Calculated properties

compound & symmetry & case & method & remark & result \\
\hline
amorphous In-Ga-Zn-O (In:Ga:Zn = 1:2:1) & - & O atom (bonded to 2 In and 2 Zn at 1.99 to 2.23 Å), pristine, quenched model 3 & DFT (r2SCAN) & such values missed their lab check; a learned potential made the glass & ¹⁷O QCC (C_Q) -2.45 MHz; EFG asymmetry parameter η 0.59 \\
orthorhombic PtMo & Pmma & - & RPBE & not checked against measurements & specific Sharvin conductance, (001) plane 0.493 ×10¹⁵ S/m²; specific Sharvin conductance, (100) plane 0.790 ×10¹⁵ S/m²; specific Sharvin conductance, (010) plane 0.847 ×10¹⁵ S/m²; specific Sharvin conductance, (110) plane 0.913 ×10¹⁵ S/m²; specific Sharvin conductance, (101) plane 0.710 ×10¹⁵ S/m²; specific Sharvin conductance, (011) plane 0.821 ×10¹⁵ S/m² \\
the gas-phase ion-pair formation e⁻ + SeH(NCO) → Se(NCO)⁺ + H⁻ + e⁻ & - & - & ωB97M-V//ωB97X-D3(BJ) & not checked against measurements & thermodynamic threshold energy at 0 K 11.23 eV \\
CsCl-type RhMg & Pm3̄m & cell and coordinates from the r²SCAN meta-GGA & HSE06 + Boltzmann transport with a constant relaxation time & the same calculation in r2SCAN missed its lab check on Hall coefficients for a constant mean free path & weak-field ordinary Hall coefficient at 295 K 0.535 ×10⁻¹⁰ m³/C \\
bare (111) face of Pt & - & one impact of a neutral 14.3 eV Xe atom, θ_i = 45° from the normal, impact parameters b_1 = 1.40 Å and b_2 = 1.12 Å (both top-layer Pt), T_s = 0 K, depth = 0 at the topmost host atom, negative above & r²SCAN molecular dynamics & one trajectory, not a mean & instantaneous projectile kinetic energy (t = 1.3 fs) 14.36 eV; instantaneous projectile kinetic energy (t = 16.5 fs) 14.40 eV; instantaneous projectile kinetic energy (t = 30.6 fs) 14.41 eV; instantaneous projectile kinetic energy (t = 44.8 fs) 14.28 eV; instantaneous projectile kinetic energy (t = 59 fs) 13.77 eV; instantaneous projectile kinetic energy (t = 73.7 fs) 12.33 eV \\
antipolar orthorhombic Pbca ZrO₂ with a gadolinium cation fraction of 6.25% and a compensating oxygen-vacancy concentration of 1.56% of O sites & - & in-plane lattice fixed to the polar phase's (111) plane at 0% biaxial strain, most stable orientation of this phase, one Zr₃₀Gd₂O₆₃ special quasirandom structure & r²SCAN+rVV10 & - & effective coordination number around Gd 6.4; average first-shell bond length of Gd 2.295 Å; effective coordination number around Zr 6.7; average first-shell bond length of Zr 2.148 Å; effective coordination number around O 3.4; average first-shell bond length of O 2.152 Å \\
(101̄1)[12̄10] symmetric tilt GB in hcp Os & - & - & DFT (r2SCAN) & this method missed its lab check & grain boundary formation energy 0.77 J m⁻²; excess volume per unit area 0.07 Å \\
unsupported (110) nanosheet comprising 8 cationic layers of orthorhombic Pca21-Hf₀.₅Zr₀.₅O₂ & - & polar axis along c, alternating Hf and Zr planes, 2 H₂O adsorbed per 37 Å² surface cell on each side & r²SCAN+rVV10 & not checked against measurements; sensitive to the arrangement of H & effective coordination number (ECoN) of cation layer 7 from the higher-vacuum-level surface 6.6; effective coordination number (ECoN) of cation layer 8 from the higher-vacuum-level surface 6.1 \\
Al_Si substitutional defect at the (131) twin boundary in C54-type TiSi₂ & - & one solute per 0.73 nm² of boundary, lattice parameters ordered a < b < c & DFT-PBEsol & not checked against measurements & change in ideal work of separation per segregant atom, Rice-Wang thermodynamic model, segregant at its most favourable site on either fracture surface (negative if embrittling) -0.20 eV \\
Si₂H₆ on Si/Ir(111) at an Si precoverage of 7.8 atoms/nm² & - & simulation cell of 1.03 nm² in the surface plane & r²SCAN+rVV10//rev-vdW-DF2 & the same calculation in rev-vdW-DF2 missed its lab check on clean surfaces & E_ad (negative = bound) -0.36 eV \\
dried amorphous SiO2, with strained, exposed Si and 1.4 free OH per nm² & - & surface O atom (bonded to Si, and to Si of the adsorbate; 0.8 Å below the adsorbate-free surface's top heavy atom) beside reacted Si2H6 (split into H5Si2 (on O) and H (on Si)), coverage 0.69 per nm² & r²SCAN ΔSCF on r²SCAN+rVV10 geometries & its lab check passed, but had no case like this; one small patch, and a learned potential made the glass; the surface is metastable, as it has a lower form; other products may be lower & binding energy E_b of the oxygen 1s level with respect to the vacuum level of the surface without adsorbates (calibrated to one measured line) 537.61 eV; ΔE_B(O 1s) relative to the substrate line -0.55 eV; O 1s BE shift from the substrate line (initial-state part only) -0.41 eV; core-hole screening contribution to the O 1s BE shift relative to the substrate signal -0.14 eV \\
InGaZnO₄ in the amorphous state & - & O atom (bonded to 3 In and 1 Zn; 2.59 Å from the defect) at an O vacancy holding one H (charge -1; as H on metal; the missing O was bonded to 2 In and 2 Zn; nearest metals Zn at 1.6 Å, Zn at 2.2 Å, In at 2.3 Å, In at 2.6 Å and Zn at 3.1 Å) & DFT (r2SCAN) & such values missed their lab check; a learned potential made the glass; it may ionize in a larger cell; metals trap two of the electrons, and in HSE06 such forms are almost never as stable as charge +1; includes a lasting rearrangement of the glass; the sign means little, as η is near 1 & ¹⁷O QCC (C_Q) 3.06 MHz; EFG asymmetry parameter η 0.95 \\
the gas-phase dissociative electron attachment e⁻ + GeH2(OMe)2 → GeH(OMe)2 + H⁻ & - & - & r²SCAN-D4//ωB97X-D3(BJ) & not checked against measurements & thermodynamic threshold energy at 0 K 2.66 eV \\
first transition state in the aqueous cleavage of the Si-C bond of SiF3-CH3 (a cluster model of a low-k organosilicate) by water & - & 3 further explicit waters, in pure water, associative path; at this point: Si-O forms & B3LYP-D4/C-PCM & - & Si(central)–C(leaving) bond length 1.840 Å; magnitude of the imaginary wavenumber 90 cm^-1; bond-forming Si–O distance 2.179 Å; angle of the bond being formed to the leaving-group bond 85 degrees \\
amorphous In-Ga oxide (In:Ga = 1:1) & - & O atom (neighbours Ga at 1.92 Å (which has 4 O), In at 2.12 Å (5 O), In at 2.15 Å (5 O); 2.53 Å from the defect) at an O vacancy (charge 0; the missing O was bonded to 3 Ga; nearest metals Ga at 1.5 Å, Ga at 1.7 Å, Ga at 2.5 Å, In at 3.0 Å and Ga at 3.3 Å) & DFT (r2SCAN) & not checked against measurements; a learned potential made the glass; with the core hole its sign may differ & initial-state oxygen 1s core-electron binding energy minus its mean value in the film without defects -0.07 eV; initial-state O 1s core-level shift (CLS) from the same atom's binding energy in the pristine structure 0.54 eV \\
wet-etch step in which aqueous H₂F₃⁻ breaks the Si-O bond of the SiO₂ cluster model Si(OH)F₂-OSiH₃ & - & with 3 extra explicit water molecules and 1 M etchant, via an associative route & r²SCAN-D4/SMD//B3LYP-D4 & this method missed its lab check & maximum Gibbs energy rise from the reactants or any minimum to a later transition state at 25 °C 27.7 kJ mol⁻¹; log₁₀(k_TST/s⁻¹) per bond (25 °C, [etchant] = 1 M) 7.9 \\
MgO(100) at zero adsorbate coverage & - & reaction Mg* + 2 HCOOH(g) → Mg vacancy holding 2 H + Mg(HCOO)2(g) at a top Mg atom (originally bonded to 5 O), lateral cell area of 1.41 nm² & RPBE//r²SCAN+rVV10 & r2SCAN+rVV10 missed its lab check on which materials etch & ΔE_rxn per atom removed (overall reaction) 0.53 eV \\
(100) face of TiN with no adsorbed species & - & recoil ejection of N from the surface, kick 25° from the outward normal at a random open azimuth to the N atom, which has 5 N-Ti bonds to the surface and is outermost, 0.71 nm² cell at 0 K & DFT (r2SCAN) & not checked against measurements & neutral N removal energy at frozen geometry 8.37 eV \\
Al(CH₃CH(CH₂)CH₃)I2* on Al-terminated Al₃Ta(110) & - & - & RPBE//rev-vdW-DF2 & the same calculation in rev-vdW-DF2 missed its lab check on binding energies & ΔG_ads (harmonic approximation, 200 °C, 10 Pa) 0.49 eV; ΔG_ads (harmonic approximation, 300 °C, 10 Pa) 0.78 eV; ΔG_ads (harmonic approximation, 400 °C, 10 Pa) 1.07 eV \\
amorphous Si3N4 with 4.3 NH2 and 4.3 NH per nm² & - & reaction N-H* + Hf(MeCp)2Me(OMe) → N-Hf(MeCp)2(OMe)* + CH4 (Hf(MeCp)2Me(OMe) = methoxo(methyl)bis(methylcyclopentadienyl)hafnium) at a full inhibitor layer of acetic acid (bound by AcOH + NH2* → C2H3O2* + NH3; 4.3 per nm²), 1.16 nm² cell, gas at 10 Pa & transition-state theory on HSE06-D3(BJ)//r²SCAN+rVV10 & not checked against measurements; a spectator ligand has slipped on or left its metal; its edge-sharing tetrahedra may be unusually reactive; one patch of a glass that a learned potential made; the slab has a lower form; with estimated vibrations & log10(k/s⁻¹) from the adsorbed state at 250 °C -15.7 \\
atomic O adsorbed on Si-terminated PtSi(011) (axes b < a < c) & - & simulation cell of 1.58 nm² in the surface plane & rev-vdW-DF2 & the surface itself rearranges; lies above a mixture of thinner and denser layers in rev-vdW-DF2; may be far too high, as forms that rebuild the surface were set aside & surface work function at 10.1 adsorbates/nm² 6.19 eV; layer-averaged Bader charge of the adsorbates at a surface density of 10.1 nm⁻² -1.46 e \\
hydroxylated monoclinic HfO₂ (1̄11) facet with 2.3 terminal OH and 2.3 μ-OH groups per nm² & - & C atom (bonded to 4 F) of intact adsorbed CF4, coverage 0.76 × 10¹⁴ cm⁻² & r²SCAN ΔSCF on r²SCAN+rVV10 geometries & not checked against measurements & C 1s XPS shift due to initial-state effects, relative to C with 4 bonded F neighbors in CF₄ vapor 0.59 eV \\
cubic AlIr & Pm3̄m & isolated [110] nanowire with a diameter of 1.53 nm, made, 58-atom Al₂₉Ir₂₉ repeat unit & RPBE on rescaled r²SCAN geometries & functionals differ widely on its moments; its moments gain little, and may vanish with more k-points & maximum atomic magnetic moment 0.00 Bohr magnetons \\
4H-SiC & P63mc & vacancy of C next to a vacancy of Si, on the hexagonal site of Si and the quasi-cubic site of C, net spin 2 μB at charge 0 and 1 μB at charge -1, in a metastable form at charge -1 & hybrid DFT (HSE06) & the spin is unsure; such energies were too low in their lab check & vertical photoluminescence energy for electron capture at charge 0 0.79 eV; vertical excitation energy from the defect level to the CBM, initial charge state -1 1.47 eV; vertical emission energy for radiative capture of a hole by the defect in charge state -1 1.67 eV; vertical optical transition energy for hole ionization at q = 0 2.35 eV \\